BaRu2C2 (space group I4/mmm), on the lattice of BaFe2C2; MS1; density of states within about 0.2 eV of the Fermi level 0.670 states/eV per atom
PdCoO2 delafossite, applied [11-20]–[0001] shear of +1.2%; hybrid DFT (HSE06); density of states within about 0.2 eV of the Fermi level 0.078 states/eV per atom
Zr4V2CN5 (space group P3m1, trigonal); hybrid DFT (HSE06); calculated band gap 0.00 eV
chromium(VI) fluoride (space group R-3, rhombohedral), 1 GPa; vdW-DF3-opt2; lowest optical phonon at the zone centre (negative if imaginary) 103.6 cm⁻¹
MnIn (space group P6/mmm, hexagonal), under uniaxial strain of +2% in the [11-20] direction, other dimensions fixed; hybrid DFT (HSE06); density of states within about 0.2 eV of the Fermi level 0.436 states/eV per atom; spin polarisation near the Fermi level -24.40 %; largest spin moment on one atom 4.311 μB; energy relative to the unstrained cell 2.371 meV/atom; uniaxial stress, positive in tension 1.485 GPa
GaAl4PAs4 (space group Imm2, orthorhombic); hybrid DFT (HSE06); bulk modulus 78 GPa
MoNi3 (space group Pmmm); rSCAN; formation energy 0.03 eV/atom
GaB2NP2 (space group P3m1, trigonal); DFT (LDA) (remark: doubtful); mean electron effective mass 0.37 m_e